{"formula": "ZrTi5O6", "sg": "P-6", "xc": "PBEsol", "density of states within about 0.4 eV of the Fermi level [states/eV per atom]": 0.203}
{"formula": "tetragonal V2H", "sg": "I4_1/amd", "case": "Va(V)^{0}, 24-atom cell", "xc": "vdW-DF-cx", "density of states within about 0.4 eV of the Fermi level [states/eV per atom]": 0.753}
{"formula": "rhombohedral AgLiTcCl6", "sg": "R3", "case": "Ni(Li), 1 in 4", "xc": "PBEsol", "remark": "doubtful: the cells may be in different spin or electronic states, so their differences needn't come from the stated change", "density of states within about 0.4 eV of the Fermi level [states/eV per atom]": 0.207, "spin polarisation near the Fermi level [%]": -21.62, "net spin moment of the cell [μB]": 3.084, "largest spin moment on one atom [μB]": 1.779}
{"formula": "cubic Si4C3Ge", "sg": "P-43m", "case": "P(C), 1 in 12", "xc": "PBE+rVV10L", "density of states within about 0.4 eV of the Fermi level [states/eV per atom]": 0.054}
{"formula": "cubic Ti4Co7Ge6", "sg": "Im-3m", "xc": "PW91", "remark": "doubtful: the average over energy may be far from the value at the Fermi level itself, and can even change the other way", "density of states within about 0.4 eV of the Fermi level [states/eV per atom]": 0.587}
{"formula": "rhombohedral ordered TiAl0.5Ga0.5O3", "sg": "R3", "xc": "PBE", "density of states within about 0.4 eV of the Fermi level [states/eV per atom]": 0.503, "spin polarisation near the Fermi level [%]": 98.20, "largest spin moment on one atom [μB]": 1.119}
{"formula": "VGaO3", "sg": "R-3", "xc": "PBEsol", "remark": "doubtful", "density of states within about 0.4 eV of the Fermi level [states/eV per atom]": 0.418, "spin polarisation near the Fermi level [%]": 95.65}
{"formula": "NbMoSe3Te", "sg": "P3m1", "xc": "LDA", "density of states within about 0.4 eV of the Fermi level [states/eV per atom]": 0.470}
{"formula": "pyrite-type PdSe2", "xc": "optB88-vdW", "density of states within about 0.4 eV of the Fermi level [states/eV per atom]": 0.561}
{"formula": "L12 ScPd3", "case": "Pd(Sc)^{0}, 32-atom cell", "xc": "PBE", "remark": "doubtful", "density of states within about 0.4 eV of the Fermi level [states/eV per atom]": 0.690}
{"formula": "trigonal ordered Ta0.5Nb0.5S0.5Se1.5", "sg": "P3m1", "case": "Te(Se) (site 2 of 6), 1 in 18", "xc": "PBE+D3(BJ)", "remark": "doubtful", "density of states within about 0.4 eV of the Fermi level [states/eV per atom]": 0.680}
{"formula": "hexagonal TaC", "sg": "P6_3mc", "case": "Vac(Ta)^{0} (site 1 of 2), 32-atom cell", "xc": "r2SCAN", "density of states within about 0.4 eV of the Fermi level [states/eV per atom]": 0.347}
{"formula": "CsCl-type CaTl", "sg": "Pm-3m", "case": "Hf(Ca), 6.25% Hf", "xc": "r2SCAN", "density of states within about 0.4 eV of the Fermi level [states/eV per atom]": 0.484}
{"formula": "cubic ReO3", "sg": "Pm-3m", "case": "F substituting for O, 1 in 24", "xc": "PBEsol", "remark": "doubtful", "density of states within about 0.4 eV of the Fermi level [states/eV per atom]": 0.270}
{"formula": "trigonal TiMoC", "sg": "P3m1", "xc": "LDA", "density of states within about 0.4 eV of the Fermi level [states/eV per atom]": 0.620}
{"formula": "tetragonal TiCuAl4", "sg": "P4/nmm", "case": "Ta(Ti), 1 in 4", "xc": "PBE", "density of states within about 0.4 eV of the Fermi level [states/eV per atom]": 0.649}